First-principles data

[MEAM (force field)] cubic MnFe3 in No. 221: isotropic aggregate VP = 5.397 km/s, aggregate shear-wave velocity VS = 2.445 km/s, ΘD (elastic) = 359.4 K
[GFN1-xTB (tight binding)] Sn5Ge6Si3 in R3m, -0.5% biaxial strain in the (0001) plane: elastic strain energy = 0.406 meV atom⁻¹, average in-plane normal stress (+ tensile, − compressive) = -0.524 GPa